Relaxed structures from a DFT study of Ti on B's site at the coherent twin boundary on (111) in BP (F-43m); a rotation twin

They can include metastable forms, forms that only their symmetry keeps from distorting, and reference structures, such as a clean host or a free molecule. Many lattices were held, and may come from another functional. Learned potentials proposed many of the starting structures, and made any amorphous part.

A periodic cell with the fault and a point defect at one site (167 B, 168 P and 1 Ti atoms, charge +1), relaxed in r2SCAN:
336
Lattice="9.6139 -5.5506 0 0 11.1011 0 0 0 36.678" pbc="T T T"
P 4.807 -2.775 1.937
P 8.012 -2.776 1.937
P -0.001 -0.001 1.939
P 3.204 0 1.938
P 6.41 -0.001 1.939
P 1.602 2.775 1.938
P 4.807 2.775 1.938
P 8.011 2.775 1.937
P 0.001 5.55 1.937
P 6.409 5.55 1.937
P 3.205 5.551 1.939
P 1.602 8.326 1.937
B 6.409 -3.701 2.59
B 1.602 -0.925 2.593
B 4.807 -0.924 2.593
B 8.013 -0.926 2.592
B 0.001 1.85 2.593
B 3.205 1.85 2.594
B 6.409 1.85 2.593
B 1.603 4.625 2.593
B 4.806 4.625 2.593
B 8.01 4.624 2.592
B 0 7.4 2.59
B 3.205 7.402 2.592
P 6.409 -3.701 4.55
P 1.602 -0.925 4.555
P 4.807 -0.925 4.555
P 8.013 -0.926 4.554
P 0.001 1.849 4.555
P 3.205 1.85 4.557
P 6.409 1.849 4.555
P 1.603 4.625 4.555
P 4.806 4.625 4.555
P 8.01 4.624 4.554
P 0 7.4 4.55
P 3.205 7.402 4.554
B 8.01 -4.626 5.206
B 6.41 -1.852 5.206
B 3.205 -1.847 5.211
B 1.603 0.925 5.212
B 4.807 0.925 5.212
B 8.013 0.925 5.206
B 0.003 3.698 5.211
B 3.205 3.699 5.213
B 6.407 3.698 5.211
B 1.602 6.476 5.206
B 4.808 6.476 5.206
B 0 9.249 5.206
P 6.412 -1.853 7.165
P 3.205 -1.85 7.174
P 1.601 0.923 7.176
P 4.809 0.923 7.176
P 8.016 0.924 7.165
P 0.001 3.699 7.174
P 3.205 3.702 7.176
P 6.409 3.699 7.174
P 9.613 3.697 7.165
P 1.601 6.478 7.165
P 4.809 6.478 7.165
P 8.009 6.475 7.165
B 4.809 -2.774 7.825
B 8.013 -2.778 7.825
B 3.205 0.004 7.834
B 6.418 -0.005 7.819
B 1.607 2.773 7.834
B 4.804 2.773 7.834
B 8.011 2.773 7.825
B 9.607 5.546 7.819
B 0.003 5.55 7.825
B 3.205 5.559 7.819
B 6.408 5.55 7.825
B 1.602 8.327 7.825
P 4.812 -2.774 9.809
P 8.012 -2.779 9.809
P 3.206 -0.018 9.834
P 6.433 -0.013 9.796
P 1.589 2.784 9.834
P 4.823 2.783 9.834
P 8.014 2.771 9.809
P 9.593 5.537 9.797
P 0.004 5.553 9.809
P 3.206 5.576 9.797
P 6.408 5.553 9.809
P 1.6 8.327 9.809
B 6.415 -1.859 10.476
B 9.604 -1.844 10.483
B 1.566 0.903 10.477
B 4.846 0.903 10.477
B 8.022 0.924 10.476
B 3.206 3.743 10.477
B 6.421 3.706 10.483
B 9.61 3.692 10.476
B 1.599 6.483 10.476
B 4.813 6.484 10.476
B 8.003 6.475 10.476
B 3.206 9.238 10.483
Ti 3.206 1.85 12.252
P 6.447 -1.895 12.437
P 9.607 -1.846 12.437
P 1.283 0.74 12.434
P 5.128 0.74 12.435
P 8.069 0.916 12.437
P 6.419 3.705 12.437
P 9.579 3.656 12.437
P 3.206 4.07 12.435
P 1.583 6.529 12.437
P 4.828 6.529 12.437
P 7.956 6.466 12.437
P 3.206 9.241 12.437
B 6.41 -3.701 13.101
B 9.505 -3.689 13.114
B 4.853 -1.026 13.113
B 8.016 -0.927 13.098
B 6.52 1.862 13.113
B 8.01 4.623 13.098
B 1.538 4.715 13.114
B 4.874 4.714 13.114
B 0.001 7.4 13.101
B 3.206 7.404 13.098
B 1.559 10.075 13.114
P 3.206 1.85 14.899
P 6.411 -3.701 15.062
P 9.601 -3.701 15.063
P 4.815 -0.937 15.063
P 8.015 -0.927 15.061
P 6.424 1.85 15.063
P 1.597 4.637 15.063
P 4.815 4.637 15.063
P 8.011 4.624 15.061
P 0.001 7.4 15.062
P 3.206 7.403 15.061
P 1.597 10.164 15.063
B 8.007 -2.774 15.717
B 3.206 0.013 15.66
B 6.414 -0.002 15.709
B 9.611 0.004 15.717
B 1.614 2.769 15.66
B 4.797 2.769 15.66
B 8.018 2.777 15.717
B 9.611 5.548 15.709
B 3.206 5.555 15.709
B 6.415 5.554 15.717
B 1.602 8.32 15.717
B 4.809 8.32 15.717
P 3.206 0.007 17.64
P 1.61 2.772 17.64
P 4.802 2.771 17.64
P 4.808 -2.777 17.675
P 8.012 -2.775 17.675
P 0.001 0 17.671
P 6.411 0 17.671
P 8.014 2.776 17.675
P 0 5.551 17.675
P 3.206 5.551 17.671
P 6.411 5.551 17.675
P 1.603 8.324 17.675
B 8.013 -4.625 18.325
B 3.206 -1.844 18.312
B 6.41 -1.85 18.325
B 1.607 0.927 18.307
B 4.805 0.927 18.307
B 8.012 0.925 18.325
B 0.006 3.697 18.312
B 3.206 3.696 18.307
B 6.405 3.697 18.312
B 1.603 6.475 18.325
B 4.808 6.475 18.325
B 0.002 9.251 18.325
P 8.013 -4.626 20.285
P 3.206 -1.846 20.278
P 6.41 -1.85 20.285
P 1.605 0.926 20.275
P 4.806 0.926 20.275
P 8.012 0.925 20.285
P 0.005 3.698 20.278
P 3.206 3.698 20.275
P 6.406 3.698 20.278
P 1.604 6.475 20.285
P 4.807 6.475 20.285
P 0.001 9.251 20.285
B 6.41 -3.7 20.936
B 1.604 -0.923 20.932
B 4.807 -0.923 20.932
B 8.014 -0.926 20.933
B 0.003 1.849 20.932
B 6.408 1.849 20.932
B 3.205 1.85 20.931
B 1.605 4.624 20.932
B 4.806 4.624 20.932
B 8.01 4.624 20.933
B 0.001 7.401 20.936
B 3.205 7.403 20.933
P 6.41 -3.7 22.898
P 1.603 -0.924 22.896
P 4.807 -0.924 22.896
P 8.014 -0.926 22.896
P 0.002 1.85 22.896
P 6.409 1.85 22.896
P 3.205 1.85 22.895
P 1.604 4.624 22.896
P 4.807 4.624 22.895
P 8.011 4.625 22.896
P 0.001 7.401 22.898
P 3.205 7.402 22.896
B 4.808 -2.774 23.549
B 8.013 -2.776 23.549
B 0 0 23.548
B 3.205 0 23.549
B 6.41 0 23.548
B 1.604 2.775 23.549
B 4.807 2.775 23.549
B 8.011 2.775 23.549
B 0.002 5.55 23.549
B 6.409 5.55 23.549
B 3.205 5.551 23.548
B 1.603 8.327 23.549
P 4.807 -2.775 25.51
P 8.012 -2.775 25.51
P 0 0 25.51
P 3.205 0 25.51
P 6.41 0 25.51
P 1.603 2.775 25.51
P 4.807 2.775 25.51
P 8.011 2.775 25.51
P 0.001 5.55 25.51
P 3.205 5.551 25.51
P 6.409 5.55 25.51
P 1.603 8.326 25.51
B 8.012 -4.626 26.164
B 6.41 -1.85 26.164
B 3.205 -1.85 26.165
B 1.603 0.925 26.164
B 4.807 0.925 26.164
B 8.012 0.925 26.164
B 0.001 3.7 26.165
B 3.205 3.7 26.164
B 6.409 3.7 26.165
B 1.603 6.476 26.164
B 4.807 6.476 26.164
B 0 9.251 26.164
P 8.012 -4.626 28.15
P 1.602 6.476 28.15
P 4.807 6.476 28.15
P 0 9.251 28.15
P 3.205 -1.85 28.15
P 6.409 -1.85 28.15
P 1.602 0.925 28.15
P 4.807 0.925 28.15
P 8.012 0.925 28.15
P 0 3.7 28.15
P 3.205 3.7 28.15
P 6.409 3.7 28.15
B 4.807 -2.775 28.808
B 8.012 -2.775 28.808
B 0 0 28.808
B 3.205 0 28.808
B 6.41 0 28.808
B 1.603 2.775 28.808
B 4.807 2.775 28.808
B 8.012 2.775 28.808
B 0 5.55 28.808
B 3.205 5.551 28.808
B 6.409 5.55 28.808
B 1.602 8.326 28.808
P 4.807 -2.775 30.768
P 8.011 -2.776 30.768
P 0 0 30.768
P 3.205 0 30.768
P 6.409 0 30.768
P 1.602 2.775 30.768
P 4.807 2.775 30.768
P 8.012 2.775 30.768
P 0 5.55 30.768
P 3.205 5.551 30.768
P 6.409 5.55 30.768
P 1.602 8.326 30.768
B 6.409 -3.701 31.422
B 1.602 -0.925 31.421
B 4.807 -0.925 31.421
B 8.012 -0.925 31.421
B 0 1.85 31.421
B 6.409 1.85 31.421
B 3.205 1.85 31.422
B 1.603 4.625 31.421
B 4.807 4.625 31.421
B 8.012 4.625 31.421
B 0 7.4 31.421
B 3.205 7.401 31.421
P 6.409 -3.701 33.384
P 1.602 -0.925 33.383
P 4.807 -0.925 33.384
P 8.011 -0.925 33.383
P 0 1.85 33.383
P 3.204 1.85 33.384
P 6.409 1.85 33.384
P 1.602 4.625 33.383
P 4.807 4.625 33.383
P 8.011 4.625 33.383
P 0 7.4 33.384
P 3.205 7.401 33.383
B 8.011 -4.626 34.038
B 3.205 -1.85 34.037
B 6.409 -1.85 34.038
B 1.602 0.925 34.038
B 4.807 0.925 34.038
B 8.012 0.925 34.038
B 0 3.7 34.037
B 3.205 3.7 34.038
B 6.409 3.7 34.037
B 1.602 6.475 34.038
B 4.807 6.476 34.038
B 0 9.251 34.038
P 8.011 -4.626 36
P 3.204 -1.85 35.999
P 6.409 -1.85 36
P 1.602 0.925 36
P 4.807 0.925 36
P 8.012 0.924 36
P 0 3.7 35.999
P 3.204 3.7 36
P 6.409 3.7 35.999
P 1.602 6.475 36
P 4.807 6.476 36
P 0 9.251 36
B 4.807 -2.775 36.654
B 8.012 -2.776 36.654
B 0 -0.001 36.654
B 3.205 0 36.654
B 6.409 0 36.654
B 1.602 2.775 36.654
B 4.807 2.775 36.654
B 8.011 2.775 36.654
B 0 5.55 36.654
B 6.409 5.55 36.654
B 3.205 5.551 36.654
B 1.603 8.326 36.654

A periodic cell with the fault and a point defect at one site (167 B, 168 P and 1 Ti atoms, charge +1), relaxed in r2SCAN:
336
Lattice="9.6139 -5.5506 0 0 11.1011 0 0 0 36.678" pbc="T T T"
P 8.011 -2.777 1.922
P 3.204 -0.001 1.923
P 6.409 -0.001 1.923
P 1.601 2.774 1.923
P 4.806 2.774 1.923
P 8.01 2.774 1.921
P 0 5.549 1.922
P 3.204 5.549 1.923
P 6.408 5.549 1.922
P 9.613 5.549 1.923
P 1.602 8.325 1.922
P 4.806 8.325 1.922
B 4.806 -0.926 2.575
B 8.011 -0.927 2.574
B -0.001 1.849 2.576
B 3.204 1.849 2.576
B 6.408 1.849 2.576
B 1.602 4.624 2.575
B 4.806 4.624 2.576
B 8.01 4.624 2.574
B -0.001 7.399 2.571
B 3.204 7.4 2.574
B 6.408 7.399 2.571
B 1.602 10.175 2.576
P 9.612 -3.702 4.535
P 4.806 -0.927 4.535
P 8.011 -0.927 4.533
P 3.203 1.849 4.535
P 6.409 1.849 4.535
P 1.601 4.624 4.535
P 4.806 4.624 4.535
P 8.01 4.624 4.533
P -0.001 7.399 4.527
P 3.204 7.4 4.533
P 6.408 7.4 4.528
P 1.601 10.174 4.535
B 6.409 -1.854 5.183
B 9.613 -1.851 5.188
B 1.601 0.923 5.188
B 4.806 0.924 5.188
B 8.014 0.925 5.183
B 3.204 3.699 5.188
B 6.409 3.699 5.188
B 9.612 3.696 5.183
B 1.6 6.476 5.183
B 4.808 6.476 5.183
B 8.007 6.475 5.183
B 3.204 9.249 5.188
P 6.411 -1.857 7.14
P 9.611 -1.851 7.147
P 1.598 0.922 7.146
P 4.809 0.922 7.147
P 8.017 0.924 7.14
P 3.204 3.703 7.147
P 6.41 3.7 7.147
P 9.61 3.693 7.14
P 1.598 6.48 7.14
P 4.809 6.48 7.14
P 8.004 6.474 7.14
P 3.204 9.248 7.147
B 4.808 -2.774 7.804
B 8.012 -2.779 7.804
B 3.204 -0.005 7.801
B 6.422 -0.009 7.782
B 1.598 2.775 7.801
B 4.809 2.775 7.801
B 8.01 2.771 7.804
B 0.002 5.55 7.804
B 6.405 5.55 7.804
B 9.599 5.541 7.782
B 3.204 5.565 7.782
B 1.6 8.327 7.804
P 4.809 -2.775 9.791
P 8.01 -2.78 9.791
P 3.204 -0.012 9.784
P 6.433 -0.016 9.754
P 1.592 2.78 9.784
P 4.815 2.779 9.785
P 8.011 2.771 9.791
P 9.587 5.535 9.753
P 0.002 5.551 9.791
P 3.203 5.579 9.754
P 6.405 5.551 9.791
P 1.598 8.326 9.791
B 1.573 0.907 10.392
B 4.834 0.907 10.392
B 3.203 3.731 10.392
B 6.411 -1.855 10.456
B 9.608 -1.849 10.456
B 8.015 0.923 10.456
B 6.412 3.701 10.456
B 9.609 3.695 10.456
B 1.599 6.479 10.456
B 4.807 6.479 10.456
B 8.005 6.473 10.456
B 3.203 9.245 10.456
P 1.349 0.778 12.315
P 5.056 0.78 12.316
P 3.204 3.988 12.317
P 6.431 -1.882 12.424
P 9.605 -1.847 12.417
P 8.047 0.919 12.424
P 6.416 3.704 12.417
P 9.589 3.67 12.424
P 1.586 6.51 12.424
P 4.819 6.509 12.424
P 7.973 6.469 12.424
P 3.204 9.241 12.417
B 9.545 -3.693 13.093
B 4.832 -0.989 13.092
B 8.011 -0.927 13.087
Ti 3.202 1.848 13.108
B 9.613 1.849 13.09
B 6.475 1.858 13.093
B 8.009 4.624 13.087
B 1.56 4.678 13.092
B 4.847 4.678 13.093
B 3.203 7.401 13.087
B 6.408 7.4 13.09
B 1.575 10.112 13.092
P 9.601 -3.706 15.063
P 4.816 -0.934 15.063
P 8.014 -0.928 15.054
P 6.42 1.845 15.062
P 9.612 1.85 15.057
P 1.6 4.637 15.063
P 4.808 4.637 15.063
P 8.008 4.623 15.054
P 3.203 7.404 15.054
P 6.408 7.4 15.057
P 1.591 10.168 15.063
P 3.204 1.85 15.385
B 8.006 -2.775 15.717
B 6.413 -0.003 15.715
B 9.609 0.002 15.717
B 8.014 2.776 15.717
B 9.608 5.547 15.715
B 3.204 5.555 15.715
B 6.412 5.552 15.717
B 1.6 8.321 15.717
B 4.807 8.321 15.717
B 3.204 -0.055 15.768
B 1.554 2.802 15.768
B 4.853 2.802 15.769
P 8.007 -2.774 17.684
P 3.204 -0.031 17.721
P 6.41 -0.002 17.681
P 9.61 0.002 17.684
P 1.575 2.79 17.721
P 4.832 2.79 17.722
P 8.014 2.776 17.684
P 9.611 5.549 17.681
P 3.204 5.552 17.681
P 6.412 5.552 17.684
P 1.601 8.321 17.684
P 4.806 8.321 17.684
B 8.011 -4.624 18.335
B 6.406 -1.851 18.335
B 1.597 0.922 18.34
B 4.81 0.922 18.34
B 8.01 0.927 18.335
B 3.204 3.705 18.34
B 1.6 6.473 18.335
B 4.807 6.473 18.335
B 0.001 9.25 18.335
B 9.595 -1.84 18.358
B 6.426 3.71 18.358
B 3.204 9.23 18.358
P 8.011 -4.626 20.298
P 6.407 -1.851 20.299
P 9.605 -1.846 20.311
P 1.599 0.923 20.302
P 4.808 0.923 20.302
P 8.01 0.925 20.299
P 3.203 3.702 20.302
P 6.416 3.704 20.312
P 1.601 6.474 20.299
P 4.806 6.474 20.299
P 3.203 9.241 20.311
P 0 9.25 20.299
B 3.203 1.849 20.949
B 9.613 1.849 20.949
B 6.408 7.4 20.949
B 9.611 -3.7 20.952
B 4.806 -0.928 20.952
B 8.005 -0.923 20.956
B 6.41 1.851 20.952
B 1.599 4.626 20.952
B 4.808 4.626 20.952
B 8.016 4.628 20.956
B 3.203 7.394 20.956
B 1.601 10.173 20.952
P 9.612 -3.702 22.913
P 4.806 -0.927 22.913
P 8.007 -0.925 22.915
P 3.203 1.849 22.911
P 6.408 1.849 22.913
P 9.613 1.849 22.911
P 1.601 4.625 22.913
P 4.806 4.625 22.913
P 8.013 4.626 22.915
P 3.203 7.397 22.915
P 6.408 7.4 22.91
P 1.601 10.174 22.913
B 8.009 -2.776 23.562
B 0 0 23.565
B 3.203 -0.001 23.562
B 6.407 0 23.565
B 9.612 -0.001 23.562
B 1.601 2.774 23.562
B 4.806 2.774 23.562
B 8.011 2.775 23.562
B 3.203 5.548 23.565
B 6.409 5.55 23.562
B 1.601 8.324 23.562
B 4.806 8.324 23.562
P 8.01 -2.776 25.521
P 3.203 -0.001 25.521
P 6.407 -0.001 25.523
P 9.612 -0.001 25.521
P 1.601 2.774 25.521
P 4.806 2.774 25.521
P 8.011 2.774 25.521
P 3.203 5.549 25.523
P 6.408 5.55 25.521
P 1.601 8.324 25.521
P 4.806 8.324 25.521
P -0.001 11.1 25.523
B 6.408 -1.851 26.174
B 9.612 -1.851 26.173
B 1.601 0.924 26.174
B 4.805 0.924 26.174
B 8.01 0.924 26.173
B 3.203 3.699 26.174
B 6.408 3.699 26.173
B 9.613 3.699 26.174
B 1.601 6.474 26.173
B 4.806 6.474 26.173
B 8.01 6.475 26.174
B 3.203 9.25 26.173
P 6.408 -1.852 28.156
P 9.613 -1.851 28.156
P 1.601 0.924 28.156
P 4.805 0.924 28.156
P 8.01 0.924 28.156
P 3.203 3.699 28.156
P 6.408 3.699 28.156
P 9.613 3.699 28.156
P 1.601 6.474 28.156
P 4.806 6.474 28.156
P 8.01 6.474 28.156
P 3.203 9.25 28.156
B 8.01 -2.776 28.812
B 3.203 -0.001 28.812
B 6.408 -0.001 28.812
B 9.613 -0.001 28.812
B 1.601 2.774 28.812
B 4.806 2.774 28.812
B 8.01 2.774 28.812
B 3.204 5.549 28.812
B 6.408 5.549 28.812
B 9.613 5.549 28.812
B 1.601 8.325 28.812
B 4.806 8.325 28.812
P 8.01 -2.777 30.769
P 3.203 -0.002 30.769
P 6.408 -0.001 30.769
P 9.613 -0.001 30.769
P 1.601 2.774 30.769
P 4.806 2.774 30.769
P 8.01 2.774 30.769
P 3.203 5.549 30.769
P 6.408 5.549 30.769
P 9.613 5.549 30.769
P 1.601 8.324 30.769
P 4.806 8.324 30.769
B 9.613 -3.702 31.42
B 4.806 -0.926 31.42
B 8.01 -0.926 31.42
B 3.203 1.849 31.42
B 6.408 1.849 31.42
B 9.613 1.849 31.42
B 1.601 4.624 31.42
B 4.806 4.624 31.42
B 8.01 4.624 31.42
B 3.204 7.399 31.42
B 6.408 7.399 31.42
B 1.601 10.175 31.42
P 9.613 -3.702 33.379
P 4.806 -0.927 33.379
P 8.01 -0.926 33.379
P 3.203 1.849 33.379
P 6.408 1.849 33.379
P 9.613 1.849 33.379
P 1.601 4.624 33.379
P 4.806 4.624 33.379
P 8.01 4.624 33.379
P 3.203 7.399 33.379
P 6.408 7.399 33.379
P 1.601 10.175 33.379
B 6.408 -1.852 34.031
B 1.601 0.924 34.031
B 4.806 0.924 34.031
B 8.01 0.924 34.03
B -0.001 3.699 34.03
B 3.203 3.699 34.031
B 6.408 3.699 34.03
B 9.613 3.699 34.031
B 1.601 6.474 34.031
B 4.806 6.474 34.03
B 8.011 6.474 34.031
B 3.204 9.25 34.03
P 6.408 -1.851 35.99
P 1.601 0.924 35.99
P 4.806 0.924 35.99
P 8.011 0.923 35.99
P -0.001 3.699 35.989
P 3.204 3.699 35.99
P 6.408 3.699 35.989
P 9.613 3.699 35.99
P 1.601 6.474 35.99
P 4.806 6.474 35.989
P 8.011 6.474 35.99
P 3.204 9.25 35.989
B 8.011 -2.777 36.641
B 3.204 -0.001 36.642
B 6.408 -0.001 36.642
B 1.601 2.774 36.642
B 4.806 2.774 36.642
B 8.01 2.774 36.641
B -0.001 5.549 36.641
B 3.204 5.549 36.642
B 6.408 5.549 36.641
B 1.602 8.325 36.641
B 4.806 8.325 36.641
B -0.001 11.1 36.642

A periodic cell with the fault and a point defect at one site (167 B, 168 P and 1 Ti atoms, charge +1), relaxed in r2SCAN:
336
Lattice="9.6139 -5.5506 0 0 11.1011 0 0 0 36.678" pbc="T T T"
P 4.795 -2.77 1.921
P 8.001 -2.77 1.922
P 3.194 0.005 1.923
P 6.398 0.005 1.924
P 9.602 0.004 1.922
P 1.591 2.78 1.923
P 4.796 2.78 1.923
P 7.999 2.78 1.921
P 3.194 5.555 1.923
P 6.398 5.556 1.922
P 9.603 5.556 1.923
P 1.591 8.33 1.922
B 6.398 -3.693 2.572
B 9.602 -3.695 2.575
B 4.795 -0.92 2.576
B 8 -0.92 2.576
B 3.193 1.855 2.575
B 6.398 1.856 2.576
B 9.6 1.854 2.572
B 1.59 4.631 2.575
B 4.796 4.631 2.575
B 8 4.631 2.574
B 3.193 7.406 2.574
B 1.591 10.181 2.575
P 6.395 -3.689 4.529
P 9.599 -3.692 4.534
P 4.793 -0.917 4.536
P 7.996 -0.917 4.536
P 3.191 1.858 4.534
P 6.395 1.857 4.536
P 9.596 1.856 4.529
P 1.587 4.633 4.534
P 4.794 4.634 4.534
P 7.997 4.633 4.532
P 3.19 7.409 4.533
P 1.588 10.182 4.534
B 7.993 -4.615 5.181
B 6.395 -1.84 5.191
B 9.598 -1.842 5.188
B 1.587 0.932 5.185
B 4.792 0.933 5.188
B 7.995 0.932 5.191
B 3.19 3.709 5.186
B 6.395 3.709 5.187
B 9.598 3.703 5.181
B 1.583 6.486 5.181
B 4.796 6.487 5.181
B 3.19 9.258 5.188
P 3.189 -1.842 7.147
P 9.594 -1.839 7.147
P 1.582 0.931 7.142
P 4.79 0.935 7.147
P 3.19 3.715 7.143
P 6.394 3.71 7.146
P 9.593 3.702 7.136
P 1.579 6.492 7.136
P 4.795 6.494 7.136
P 7.986 6.487 7.136
P 6.392 -1.836 7.153
P 7.991 0.933 7.153
B 4.793 -2.762 7.805
B 7.994 -2.765 7.806
B 3.189 0.007 7.798
B 6.387 0.013 7.818
B 9.596 0.011 7.806
B 1.584 2.786 7.794
B 4.794 2.786 7.798
B 7.994 2.781 7.805
B 9.579 5.55 7.77
B 3.188 5.582 7.77
B 6.39 5.561 7.802
B 1.584 8.338 7.801
P 9.563 5.54 9.735
P 3.19 5.603 9.735
P 4.797 -2.758 9.792
P 7.991 -2.761 9.793
P 3.191 0.002 9.781
P 6.374 0.023 9.812
P 9.593 0.013 9.793
P 1.584 2.787 9.777
P 4.8 2.788 9.78
P 7.994 2.778 9.793
P 6.392 5.563 9.79
P 1.584 8.337 9.789
B 7.993 -4.614 10.447
B 9.603 -1.842 10.443
B 1.553 0.901 10.351
B 3.202 3.757 10.35
B 1.585 6.488 10.448
B 6.392 -1.828 10.465
B 7.986 0.932 10.465
B 4.76 0.954 10.489
B 6.399 3.712 10.456
B 9.594 3.701 10.451
B 4.798 6.496 10.451
B 3.19 9.256 10.456
P 1.386 0.687 12.246
P 3.304 4.011 12.246
P 6.397 -1.814 12.428
P 7.977 0.922 12.428
P 0.002 3.701 12.398
P 6.415 3.708 12.42
P 9.578 3.652 12.421
P 1.586 6.501 12.414
P 4.833 6.534 12.421
P 7.984 6.481 12.414
P 3.203 9.245 12.42
P 4.679 1.001 12.477
B 6.414 -3.656 13.083
B 9.592 -3.724 13.06
B 4.777 -0.887 13.095
B 8.008 -0.92 13.087
B 9.58 1.828 13.083
B 6.363 1.86 13.095
B 8.012 4.626 13.084
B 1.613 4.66 13.06
B 4.882 4.711 13.089
B 3.206 7.404 13.084
B 1.568 10.073 13.088
Ti 2.524 2.246 13.37
P 6.433 -3.704 15.05
P 8.028 -0.932 15.049
P 8.027 4.613 15.05
P 0.017 7.386 15.05
P 3.225 7.398 15.05
P 4.828 -0.942 15.061
P 0.026 1.82 15.051
P 6.437 1.845 15.061
P 1.644 4.622 15.051
P 4.832 4.631 15.059
P 1.612 10.155 15.059
P 3.329 1.781 15.403
B 4.832 -2.788 15.715
B 8.038 -2.778 15.705
B 6.427 -0.008 15.713
B 1.634 2.759 15.748
B 8.037 2.764 15.715
B 0.017 5.533 15.705
B 3.235 5.55 15.713
B 6.436 5.547 15.714
B 1.62 8.308 15.714
B 0.019 11.079 15.713
B 3.23 -0.093 15.794
B 4.903 2.804 15.794
P 8.039 -2.786 17.674
P 3.227 -0.053 17.736
P 6.433 -0.012 17.678
P 1.621 2.767 17.705
P 4.866 2.786 17.737
P 8.039 2.765 17.682
P 0.025 5.536 17.674
P 3.229 5.543 17.68
P 6.437 5.543 17.682
P 1.624 8.31 17.682
P 4.831 8.31 17.682
P 0.021 11.087 17.68
B 8.036 -4.634 18.331
B 6.433 -1.862 18.328
B 1.623 0.905 18.341
B 4.835 0.911 18.345
B 8.036 0.913 18.328
B 0.019 3.691 18.34
B 3.234 3.695 18.341
B 1.624 6.462 18.331
B 4.833 6.463 18.334
B 0.026 9.238 18.334
B 6.458 3.703 18.365
B 3.228 9.211 18.365
P 8.034 -4.635 20.297
P 6.432 -1.862 20.294
P 1.622 0.913 20.303
P 4.831 0.913 20.304
P 8.034 0.913 20.294
P 0.02 3.69 20.301
P 3.226 3.692 20.303
P 6.443 3.696 20.315
P 1.623 6.463 20.297
P 4.829 6.464 20.298
P 0.023 9.24 20.298
P 3.226 9.226 20.315
B 6.43 -3.711 20.947
B 8.031 -0.935 20.948
B 3.226 1.839 20.949
B 0.021 7.39 20.947
B 4.829 -0.94 20.951
B 0.02 1.84 20.951
B 6.434 1.84 20.951
B 1.622 4.615 20.951
B 4.831 4.616 20.952
B 8.04 4.62 20.958
B 3.225 7.381 20.958
B 1.624 10.162 20.952
P 6.427 -3.71 22.909
P 1.62 -0.935 22.912
P 4.826 -0.936 22.912
P 8.029 -0.934 22.91
P 0.017 1.841 22.912
P 3.222 1.841 22.91
P 6.429 1.84 22.911
P 1.619 4.616 22.912
P 4.825 4.616 22.912
P 8.033 4.619 22.915
P 0.018 7.391 22.909
P 3.222 7.386 22.915
B 4.824 -2.786 23.561
B 8.028 -2.784 23.561
B 0.019 -0.008 23.565
B 3.222 -0.01 23.56
B 6.427 -0.009 23.562
B 1.619 2.766 23.561
B 4.825 2.766 23.56
B 8.03 2.767 23.561
B 0.016 5.542 23.561
B 3.221 5.539 23.565
B 6.427 5.542 23.561
B 1.619 8.315 23.561
P 4.82 -2.783 25.521
P 8.024 -2.783 25.52
P 0.014 -0.007 25.522
P 3.218 -0.008 25.52
P 6.422 -0.008 25.521
P 1.615 2.768 25.52
P 4.82 2.767 25.52
P 8.025 2.768 25.521
P 0.012 5.543 25.52
P 3.217 5.542 25.522
P 6.422 5.543 25.521
P 1.615 8.318 25.521
B 8.024 -4.632 26.173
B 3.216 -1.858 26.172
B 6.421 -1.857 26.173
B 1.615 0.918 26.173
B 4.819 0.918 26.172
B 8.023 0.918 26.172
B 0.012 3.693 26.172
B 3.217 3.692 26.173
B 6.421 3.693 26.172
B 1.614 6.468 26.172
B 4.819 6.468 26.173
B 0.012 9.244 26.173
P 6.416 -1.856 28.156
P 1.609 0.92 28.156
P 4.814 0.92 28.155
P 8.018 0.92 28.156
P 0.007 3.695 28.155
P 3.211 3.695 28.156
P 6.416 3.695 28.155
P 1.609 6.47 28.156
P 4.814 6.47 28.156
P 8.018 6.471 28.156
P 0.007 9.246 28.156
P 3.211 9.246 28.155
B 8.017 -2.78 28.812
B 3.211 -0.005 28.812
B 6.415 -0.005 28.812
B 1.608 2.77 28.812
B 4.813 2.77 28.811
B 8.017 2.77 28.811
B 0.006 5.546 28.812
B 3.21 5.546 28.811
B 6.415 5.546 28.812
B 1.608 8.321 28.812
B 4.813 8.321 28.812
B 0.006 11.096 28.812
P 8.013 -2.778 30.769
P 3.206 -0.003 30.769
P 6.411 -0.003 30.769
P 1.604 2.772 30.769
P 4.809 2.772 30.768
P 8.013 2.772 30.768
P 0.001 5.547 30.769
P 3.206 5.548 30.769
P 6.411 5.547 30.769
P 1.604 8.323 30.769
P 4.808 8.323 30.769
P 0.001 11.098 30.769
B 4.808 -0.928 31.42
B 8.012 -0.928 31.419
B 0.001 1.848 31.42
B 3.205 1.848 31.42
B 6.41 1.848 31.42
B 1.603 4.623 31.419
B 4.808 4.623 31.419
B 8.012 4.623 31.419
B 0.001 7.398 31.42
B 3.205 7.398 31.42
B 6.41 7.398 31.42
B 1.603 10.173 31.419
P 9.611 -3.701 33.379
P 4.804 -0.925 33.379
P 8.008 -0.926 33.379
P 3.201 1.85 33.379
P 6.406 1.85 33.379
P 9.61 1.85 33.379
P 1.599 4.625 33.379
P 4.804 4.625 33.379
P 8.008 4.625 33.379
P 3.201 7.4 33.379
P 6.406 7.4 33.379
P 1.599 10.176 33.379
B 9.61 -1.85 34.03
B 6.405 -1.85 34.03
B 1.598 0.925 34.03
B 4.803 0.925 34.03
B 8.007 0.925 34.03
B 3.201 3.7 34.03
B 6.405 3.701 34.03
B 9.61 3.701 34.03
B 1.598 6.476 34.03
B 4.803 6.476 34.03
B 8.008 6.476 34.03
B 3.2 9.251 34.03
P 6.402 -1.848 35.99
P 9.607 -1.848 35.989
P 1.595 0.927 35.99
P 4.799 0.927 35.99
P 8.004 0.927 35.99
P 3.197 3.703 35.99
P 6.401 3.703 35.989
P 9.606 3.703 35.99
P 1.595 6.478 35.989
P 4.799 6.478 35.989
P 8.004 6.478 35.99
P 3.197 9.253 35.989
B 8.004 -2.772 36.641
B 3.197 0.003 36.642
B 6.401 0.003 36.642
B 9.606 0.002 36.641
B 1.594 2.778 36.642
B 4.799 2.778 36.642
B 8.003 2.778 36.64
B 3.197 5.553 36.642
B 6.401 5.554 36.641
B 9.606 5.553 36.642
B 1.594 8.328 36.641
B 4.798 8.329 36.64
